Calculated properties

Calculations on Sc6Mn5Al7 [P63/mcm] with r2SCAN meta-GGA yield a states at the Fermi level per eV per atom of its element (Sc 3d) of 0.97, a states at the Fermi level per eV per atom of its element (Mn 3d) of 0.69 and a states at the Fermi level per eV per atom of its element (Al 3p) of 0.25.
With r2SCAN meta-GGA, we obtain for CeAcSbO2 [I4mm] a states at the Fermi level per eV per atom of its element (Ce 5d) of 0.080, a states at the Fermi level per eV per atom of its element (Ce 4f) of 1.44, a states at the Fermi level per eV per atom of its element (Ac 6d) of 0.089, a states at the Fermi level per eV per atom of its element (Ac 5f) of 0.036, a states at the Fermi level per eV per atom of its element (Sb 5s) of 0.021 and a states at the Fermi level per eV per atom of its element (Sb 5p) of 0.70.
Calculations on La3Te2S [C2/m] with r2SCAN+rVV10 yield a states at the Fermi level per eV per atom of its element (La 5d) of 0.64, a states at the Fermi level per eV per atom of its element (La 4f) of 0.13, a states at the Fermi level per eV per atom of its element (Te 5s) of 0.003, a states at the Fermi level per eV per atom of its element (Te 5p) of 0.055 and a states at the Fermi level per eV per atom of its element (S 3p) of 0.029.
Calculations on ordered Hf0.5Zr0.5Si [Pmn21] with r2SCAN meta-GGA yield a states at the Fermi level per eV per atom of its element (Hf 5d) of 0.30, a states at the Fermi level per eV per atom of its element (Zr 4d) of 0.34 and a states at the Fermi level per eV per atom of its element (Si 3p) of 0.059.
Calculations on YbNb(BO3)2 [R-3] with r2SCAN meta-GGA yield a states at the Fermi level per eV per atom of its element (Yb 5d) of 0.024, a states at the Fermi level per eV per atom of its element (Yb 4f) of 3.08, a states at the Fermi level per eV per atom of its element (Nb 4d) of 1.62, a states at the Fermi level per eV per atom of its element (B 2p) of 0.017 and a states at the Fermi level per eV per atom of its element (O 2p) of 0.053.
With r2SCAN meta-GGA, we obtain for Zr2AuAl2 [P4/mbm] a states at the Fermi level per eV per atom of its element (Zr 4d) of 0.47, a states at the Fermi level per eV per atom of its element (Au 5d) of 0.060 and a states at the Fermi level per eV per atom of its element (Al 3p) of 0.12.
Calculations on NaRu2O4 [Pnma] with r2SCAN meta-GGA yield a states at the Fermi level per eV per atom of its element (Ru 4d) of 0.69 and a states at the Fermi level per eV per atom of its element (O 2p) of 0.13.
With r2SCAN meta-GGA, we obtain for GdMgZn2 [Fm-3m] a states at the Fermi level per eV per atom of its element (Gd 5d) of 0.63, a states at the Fermi level per eV per atom of its element (Gd 4f) of 0.041 and a states at the Fermi level per eV per atom of its element (Zn 3d) of 0.007.